We ran r2SCAN meta-GGA on Ti3Au4Sn4 (space group I-42m, #121) and found that its cell volume per atom is 23 A^3/atom.

We ran r²SCAN+rVV10 on CsY(SeO3)Cl2 (space group P21/c, #14) and found that its energy above hull (E_hull) is 3 meV atom⁻¹, its crystal binding energy relative to isolated atoms is 4.66 eV per atom and its D_calc is 3.53 g/cc.

We ran r2SCAN meta-GGA on Cu2MnGaSe4 (space group I-4, #82) and found that its Cu 3d PDOS at EF (states/eV/Cu atom) is 0.51, its Mn 3d PDOS at EF (states/eV/Mn atom) is 0.22, its Ga 4s PDOS at EF (states/eV/Ga atom) is 0.009, its Ga 4p PDOS at EF (states/eV/Ga atom) is 0.031 and its Se 4p PDOS at EF (states/eV/Se atom) is 0.42.

We ran r2SCAN meta-GGA on La15In4Al (space group P4/mmm, #123) and found that its EFG tensor eigenvalue Vzz for Al is -0.31 ×10²¹ V/m², its EFG asymmetry parameter η at the Al site is 0.00, its modulus of the aluminum nuclear quadrupole coupling e²Qq/h is 1.08 MHz and its position of the highest-frequency peak in the aluminum NQR spectrum is 0.325 MHz.

When HfPd2Au4 (space group C2/m, #12) is calculated with r2SCAN meta-GGA, the C44 is 71.5 GPa, the C55 is 40.2 GPa, the C66 is 78.5 GPa, the C15 is 0.3 GPa, the C25 is -3.1 GPa and the C35 is 11.0 GPa.

When Y2RhPtGa4 (space group Amm2, #38) is calculated with r2SCAN meta-GGA, the EFG tensor eigenvalue Vzz for Rh is 4.10 ×10²¹ V/m² and the EFG asymmetry parameter η at the Rh site is 0.78.

We ran r2SCAN meta-GGA on GdPdZn (space group P-62m, #189) and found that its modulus of the zinc nuclear quadrupole coupling e²Qq/h is 3.69 MHz and its position of the highest-frequency peak in the zinc NQR spectrum is 0.980 MHz.

When SrCaMg2Bi4 (space group I4mm, #107) is calculated with r²SCAN+rVV10, the Re εr at 633 nm wavelength is 9.4 and the optical dielectric constant (imaginary part, 633 nm) is 4.4.

When Y4NiRh (space group C2/c) is calculated with r2SCAN meta-GGA, the nearest-neighbour Y–Ni distance is 2.73 angstrom and the nearest-neighbour Y–Rh distance is 2.83 angstrom.

We ran r2SCAN meta-GGA on Rb3CuCd2F9 (space group C2/m, #12) and found that its me* is 7.70 mₑ.

When TaCrCo (space group Amm2, #38) is calculated with r2SCAN meta-GGA, the worst-axis ρ0λ is 17.2 ×10⁻¹⁶ Ω m² and the transport spin polarisation is 8 %.

When Ba2Pt2Ag (space group Immm, #71) is calculated with r2SCAN meta-GGA, the average imaginary part of the interband relative permittivity (800–2500 nm) is 17.